crystal & case & theory & remark & additional s electron count in the atom's sphere compared with its defect-free value \\
\hline
InGaZnO$_4$ (amorphous, low density, 4.75 g/cm³) & Zn atom (with a share of the trapped electrons; neighbours O at 1.92, 1.95 and 1.99 Å; nearest metal In at 2.68 Å; 1.59 Å from the defect) at an O vacancy (charge 0; the missing O was bonded to 1 In and 3 Zn; nearest metals Zn at 1.6 Å, In at 1.6 Å, Zn at 2.3 Å, Zn at 3.0 Å and Zn at 3.1 Å) & r2SCAN & a learned potential made the glass; includes a lasting rearrangement of the glass & 0.04 \\